Calculated properties

r2SCAN+rVV10 predicts that a Cs₂TeCl₆(111) (Fm3̄m)/SnS₂(0001) (P3̄m1) junction has a work of separation per unit area of 0.244 J/m^2, a minimum interfacial distance of 3.75 Å and a dipole potential step across the interface of -0.188 eV. r2SCAN+rVV10 predicts that a MgAl₂Se₄(0001) (R3̄m)/WSe₂(0001) (P6₃/mmc) junction, lattice match 2 has a work of separation per unit area of 0.257 J/m^2, a minimum interfacial distance of 3.63 Å and a dipole potential step across the interface of -0.0752 eV.